| crystal | symmetry | functional | electron-phonon coupling λ with 0.1 electrons per atom in r2SCAN | logarithmic mean energy of the phonons that couple with 0.1 electrons per atom in r2SCAN [meV] | superconducting temperature by anisotropic theory with 0.1 electrons per atom in r2SCAN [K] | superconducting temperature with 0.1 electrons per atom in r2SCAN [K] |
|---|---|---|---|---|---|---|
| orthorhombic PdSSe | P212121 | DFT-r2SCAN | 1.22 | 13.7 | 17.5 | 15.1 |